Calculated properties

According to HSE06+SOC, In for Si in plane 3 (site 2, with 4 Si as neighbours) at a contact of amorphous Ti0.50Si0.50 on Si, sample 1 has an E_seg (bulk → site) of -0.556 eV and an electron injection barrier shift of 0.410 eV.
At the a tunnelling model on r2SCAN (VASP, unrelaxed) level, Ga for Ge in the film (site 6, with 1 Ti, 4 Ge and 1 Si as neighbours) at a contact of amorphous Ti0.50(Si,Ge)0.50 on Si0.5Ge0.5, sample 11 shows a decimal logarithm of the specific contact resistivity in ohm cm² of -9.21.
At the a tunnelling model on r2SCAN (VASP, relaxed) level, the C dopant occupying Si site 10 in the amorphous Ti0.50Si0.50 contact film on Si (wide sample 10, neighboring atoms: 4 Ti and 3 Si) shows a decimal logarithm of the specific contact resistivity in ohm cm² of -9.10.
At the PET-MAD (a learned potential) level, the Cu Σ9(221) grain boundary with vacancies at both the loose site and the tight site shows a grain boundary segregation energy per defect of -1.16 eV and a grain boundary excess volume of 0.334 Å.
According to HSE06 hybrid DFT, Al hopping along Si⁰-Si²⁺-O at a rough Si(001)/SiO2 interface (entry 8: Si-Si 2.30 Å, Si-O-Si 132°) with charge +2 has an energy difference for the hop (final minus initial) of -0.694 eV and an activation energy for migration of 0.749 eV.
According to r2SCAN (VASP, relaxed, force limit: 0.01), Sn for Si in plane 2 (site 1, with 3 Ge and 1 Si as neighbours) at a contact of amorphous Ti0.50(Si,Ge)0.50 on Si0.5Ge0.5, wide sample 1 has an E_seg (bulk → site) of -0.092 eV, an electron injection barrier shift of -0.0196 eV and a volume change on adding the dopant of 6.56 Å³.
At the a tunnelling model on r2SCAN (VASP, relaxed) level, the arsenic dopant replacing silicon at site 1 of atomic plane 4 (coordinated by 4 Si) at the interface between silicon and amorphous Ti0.50Si0.50, wide sample 2 shows a decimal logarithm of the specific contact resistivity in ohm cm² of -9.44.
At the PET-MAD (a learned potential) level, O-covered Nb(110) under a strain of +10% shows an adsorption energy of oxygen at a coverage of 1/4 ML of -6.23 eV, a differential O adsorption energy from 1/4 to 1/2 ML of -5.88 eV, an adsorption energy of oxygen on increasing the coverage from 1/2 to 1 ML of -5.12 eV and a frequency of the oxygen vibration normal to the surface at 1/4 ML coverage of 454 1/cm.